Task: estimate the DFT-PBEsol result for zinc atom replacing aluminum at the Σ3 [1-10](111) symmetric tilt grain boundary in RuAl of CsCl type (area per solute atom of 0.62 nm²) (remark: not checked against measurements).
Answer: energy of the solute at its most stable segregation site minus that on a substitutional site in bulk RuAl -0.59 eV